{"compound": "diamond cubic Si", "space_group": "Fd-3m, No. 227", "system": "B_{Si}-Pt_{Si} pair, total magnetic moment 0 μB for q = +1 and 1 μB for q = 0", "method": "DD-r2SCAN", "mass-weighted displacement ΔQ between the charge states (+1/0) [amu^½ Å]": 1.27, "largest displacement of an atom between the charge states (+1/0) [Å]": 0.07}
{"compound": "m-HfO2", "system": "Va_{Hf}-H_{i} pair, total magnetic moment 1 μB for q = -2 and 0 μB for q = -3", "method": "r²SCAN", "remark": "one charge is never the lowest (negative U)", "mass-weighted displacement ΔQ between the charge states (-2/-3) [amu^½ Å]": 3.53, "largest displacement of an atom between the charge states (-2/-3) [Å]": 0.59}
{"compound": "4H-SiC", "space_group": "P63mc", "system": "Mg on Si's site next to Mg on Si's site, on the quasi-cubic site of Si and the quasi-cubic site of Si, net spin 2 μB at charge -2 and 1 μB at charge -3", "method": "HISS", "remark": "the spin is unsure; the pair isn't bound at some charges", "mass-weighted displacement ΔQ between the charge states (-2/-3) [amu^½ Å]": 0.84, "largest displacement of an atom between the charge states (-2/-3) [Å]": 0.07}